DFT results

* InGaZnO$_{4}$ in a low-density amorphous state at 5.24 g/cm³, O atom (bonded to 1 In, 1 Ga and 1 Zn; 2.96 Å from the defect) at an O vacancy holding one H (charge -1; as H on metal; the missing O was bonded to 1 In and 2 Zn; nearest metals Zn at 1.9 Å, In at 2.4 Å, Zn at 2.8 Å, Ga at 3.2 Å and Ga at 3.4 Å): LAK on r2SCAN geometries (remark: such values missed their lab check; a learned potential made the glass; metals trap two of the electrons, and in HSE06 such forms are almost never as stable as charge +1) quadrupole coupling C_Q of ¹⁷O 4.02 MHz
* amorphous 1:2:1 indium-gallium-zinc oxide, O atom (of a hydroxyl; neighbours Ga at 2.05 Å (which has 5 O), In at 2.15 Å (3 O); H at 0.969 Å; 0.97 Å from the defect) at interstitial H (charge -1; as a hydroxyl; nearest metals Ga at 2.4 Å, In at 2.5 Å, Ga at 3.0 Å, In at 3.3 Å and Ga at 3.3 Å): HSE06 on r2SCAN geometries (remark: such values missed their lab check; a learned potential made the glass; metals trap two of the electrons, and in HSE06 such forms are almost never as stable as charge +1; includes a lasting rearrangement of the glass) quadrupole coupling C_Q of ¹⁷O -6.45 MHz, field-gradient asymmetry η 0.73
* non-crystalline In$_{2}$O$_{3}$, O atom (bonded to 3 In; 3.93 Å from the defect) at interstitial H (charge -1; as H on metal; nearest metals In at 1.9 Å, In at 2.0 Å, In at 2.9 Å, In at 3.0 Å and In at 3.2 Å): r2SCAN (remark: such values missed their lab check; a learned potential made the glass; usually not the lowest form at this charge) quadrupole coupling C_Q of ¹⁷O 5.22 MHz, field-gradient asymmetry η 0.38
* a-InZnO (In:Zn = 1:3), O atom (bonded to 1 In and 3 Zn; 3.33 Å from the defect) at an O vacancy holding one H (charge -1; as H on metal; the missing O was bonded to 1 In and 3 Zn; nearest metals Zn at 1.5 Å, Zn at 2.0 Å, Zn at 2.1 Å, In at 2.1 Å and In at 3.5 Å): r2SCAN (remark: such values missed their lab check; a learned potential made the glass; it may ionize in a larger cell; metals trap two of the electrons, and in HSE06 such forms are almost never as stable as charge +1; the sign means little, as η is near 1) quadrupole coupling C_Q of ¹⁷O 2.85 MHz, field-gradient asymmetry η 0.92
* a-GaZnO (Ga:Zn = 2:1), O atom (of a hydroxyl; neighbours Ga at 1.91 Å (which has 4 O), Ga at 2.02 Å (4 O); H at 0.975 Å; 0.97 Å from the defect) at an O vacancy holding two H (charge +2; as one H on metal and a hydroxyl; the missing O was bonded to 3 Ga; nearest metals Ga at 1.6 Å, Ga at 2.0 Å, Ga at 2.7 Å, Ga at 3.4 Å and Ga at 3.4 Å): HSE06 on r2SCAN geometries (remark: such values missed their lab check; a learned potential made the glass; includes a lasting rearrangement of the glass) quadrupole coupling C_Q of ¹⁷O -6.28 MHz, field-gradient asymmetry η 0.61
* amorphous In-Zn oxide (In:Zn = 1:2), O atom (bonded to 2 In and 1 Zn; 3.99 Å from the defect) at an O vacancy holding one H (charge -1; as H on metal; the missing O was bonded to 2 In and 2 Zn; nearest metals Zn at 1.9 Å, Zn at 2.0 Å, In at 2.2 Å, In at 2.4 Å and Zn at 3.3 Å): HSE06 on r2SCAN geometries (remark: such values missed their lab check; a learned potential made the glass; it may ionize in a larger cell; metals trap two of the electrons, and in HSE06 such forms are almost never as stable as charge +1; the sign means little, as η is near 1) quadrupole coupling C_Q of ¹⁷O 2.28 MHz
* amorphous 10:1:1 indium-gallium-zinc oxide, O atom (bonded to 3 In at 2.10 to 2.20 Å), pristine structure from quench run 4: LAK on r2SCAN geometries (remark: such values missed their lab check; a learned potential made the glass) quadrupole coupling C_Q of ¹⁷O 4.88 MHz
* amorphous 1:4:1 indium-gallium-zinc oxide, O atom (bonded to 3 Ga at 1.82 to 1.99 Å), pristine structure from quench run 1: r2SCAN (remark: such values missed their lab check; a learned potential made the glass) quadrupole coupling C_Q of ¹⁷O 4.15 MHz, field-gradient asymmetry η 0.70
* amorphous 4:2:3 indium-gallium-zinc oxide, O atom (bonded to 1 In, 2 Ga and 1 Zn; 3.55 Å from the defect) at interstitial H (charge -1; as H on metal; nearest metals In at 1.8 Å, In at 2.0 Å, Ga at 2.8 Å, Zn at 3.3 Å and Zn at 3.4 Å): r2SCAN (remark: such values missed their lab check; a learned potential made the glass; usually not the lowest form at this charge; includes a lasting rearrangement of the glass) quadrupole coupling C_Q of ¹⁷O 1.75 MHz, field-gradient asymmetry η 0.49
* amorphous 2:1:2 indium-gallium-zinc oxide, O atom (bonded to 1 In, 1 Ga and 1 Zn at 1.82 to 2.09 Å), pristine structure from quench run 4: LAK on r2SCAN geometries (remark: such values missed their lab check; a learned potential made the glass) quadrupole coupling C_Q of ¹⁷O 4.34 MHz
* amorphous 3:2:1 indium-gallium-zinc oxide, O atom (bonded to 1 In and 2 Ga; 2.63 Å from the defect) at interstitial H (charge -1; as H on metal; nearest metals Ga at 1.6 Å, In at 2.5 Å, In at 2.7 Å, Ga at 3.2 Å and Ga at 3.3 Å): HSE06 on r2SCAN geometries (remark: such values missed their lab check; a learned potential made the glass; usually not the lowest form at this charge; includes a lasting rearrangement of the glass) quadrupole coupling C_Q of ¹⁷O 4.90 MHz
* a-InGaO (In:Ga = 3:1), O atom (bonded to 3 In at 2.07 to 2.12 Å), pristine structure from quench run 3: r2SCAN with semicore states (remark: such values missed their lab check; a learned potential made the glass) quadrupole coupling C_Q of ¹⁷O 4.06 MHz
* amorphous 1:3:2 indium-gallium-zinc oxide, O atom (bonded to 2 Ga and 1 Zn; 3.38 Å from the defect) at interstitial H (charge -1; as a hydroxyl; nearest metals Ga at 2.5 Å, Zn at 2.5 Å, Ga at 2.6 Å, In at 3.0 Å and Zn at 3.4 Å): LAK on r2SCAN geometries (remark: such values missed their lab check; a learned potential made the glass; metals trap two of the electrons, and in HSE06 such forms are almost never as stable as charge +1) quadrupole coupling C_Q of ¹⁷O -6.15 MHz
* amorphous 3:1:1 indium-gallium-zinc oxide, O atom (bonded to 3 In and 1 Zn at 1.98 to 2.27 Å), pristine structure from quench run 4: HSE06 on r2SCAN geometries (remark: such values missed their lab check; a learned potential made the glass) quadrupole coupling C_Q of ¹⁷O 1.79 MHz
* amorphous 5:1:6 indium-gallium-zinc oxide, O atom (bonded to 2 In and 2 Zn; 2.84 Å from the defect) at interstitial H (charge -1; as H on metal; nearest metals Zn at 1.7 Å, In at 2.0 Å, In at 2.6 Å, Zn at 3.0 Å and Ga at 3.1 Å): HSE06 on r2SCAN geometries (remark: such values missed their lab check; a learned potential made the glass; usually not the lowest form at this charge; the sign means little, as η is near 1) quadrupole coupling C_Q of ¹⁷O 3.29 MHz
* a-InGaO (In:Ga = 2:1), O atom (bonded to 2 In and 1 Ga at 1.86 to 2.10 Å), pristine structure from quench run 1: r2SCAN with semicore states (remark: such values missed their lab check; a learned potential made the glass) quadrupole coupling C_Q of ¹⁷O 5.54 MHz